Calculated properties

Compound & Space group & Theory & Remark & Energy of formation [eV/atom] \\
\hline
Sc4Bi3Te & Cmmm & PBEsol & - & -0.87 \\
In2SnC & P63/mmc & LDA & doubtful: it includes the strain energy of another functional's geometry & 0.64 \\
Sn$_{4}$Ni$_{2}$La$_{5}$ & Pbam & PBE & - & -0.66 \\
ZrTaSe$_{2}$ & P6$_{3}$/mmc & SevenNet-l3i5 (machine-learned potential) & - & -0.55 \\
CsHgInF6 & P312 & HSE06 & - & -2.36 \\
MoVSSe₃ & P3m1, no. 156 & SevenNet-l3i5 (machine-learned potential) & doubtful: it includes the strain energy of another functional's geometry & -0.60 \\
La$_{4}$AsTe$_{7}$ & P-4m2 & r2SCAN & - & -1.58 \\
Ti$_{2}$ScB$_{6}$ & P6/mmm & HSE06 & - & -1.08 \\